First-principles data

[LDA] bcc elemental tantalum (111) surface, d_slab = 3.8 Å: electronic density of states near the Fermi level (within about 0.2 eV) = 1.033 states/eV per atom
[PBE+D4] ordered InP0.5Sb0.5 (11-20) surface (space group R-3m, no. 166), d_slab = 4.0 Å (remark: doubtful): electronic density of states near the Fermi level (within about 0.2 eV) = 0.281 states/eV per atom
[PBE+rVV10L] Heusler Ni2MgSn (110) surface, d_slab = 12.9 Å: electronic density of states near the Fermi level (within about 0.2 eV) = 0.505 states/eV per atom
[revPBE] InScNBi (space group P3m1): electronic density of states near the Fermi level (within about 0.2 eV) = 0.422 states/eV per atom, Fermi velocity averaged over the Fermi surface = 4.158 10⁵ m/s
[LDA] ordered W0.5Mo0.5Si2 (010) surface (space group Cmmm, no. 65), d_slab = 11.7 Å: electronic density of states near the Fermi level (within about 0.2 eV) = 0.428 states/eV per atom
[LDA] TiNbSi4 (110) surface (space group F222, no. 22), d_slab = 8.4 Å: electronic density of states near the Fermi level (within about 0.2 eV) = 0.490 states/eV per atom
[LDA (VWN)] ordered Ta0.5Nb0.5, (010)-oriented film, approximately 14 Å thick, {110} in cubic notation: electronic density of states near the Fermi level (within about 0.2 eV) = 1.300 states/eV per atom
[PBEsol] ZrN (space group P63/mmc): electronic density of states near the Fermi level (within about 0.2 eV) = 0.263 states/eV per atom
[r²SCAN] HfCoNiSi2 (100) surface (space group I-4m2, no. 119), d_slab = 7.5 Å: electronic density of states near the Fermi level (within about 0.2 eV) = 0.655 states/eV per atom
[vdW-DF-C09] AlVSe2Te2 (space group Pm, no. 6), two-dimensional (2D) nanosheet, 1L nanosheet: electronic density of states near the Fermi level (within about 0.2 eV) = 0.472 states/eV per atom, maximum local spin moment = 1.080 μ_B
[PBE] Co2NiSi6 (100) surface (space group Immm, no. 71), d_slab = 3.8 Å: electronic density of states near the Fermi level (within about 0.2 eV) = 0.532 states/eV per atom
[r2SCAN+D3(BJ)] 1T-vanadium(IV) telluride (space group P-3m1, no. 164): electronic density of states near the Fermi level (within about 0.2 eV) = 0.741 states/eV per atom, Fermi velocity averaged over the Fermi surface = 2.446 10⁵ m/s, DOS spin polarization near E_F = 74.09 %, maximum local spin moment = 1.608 μ_B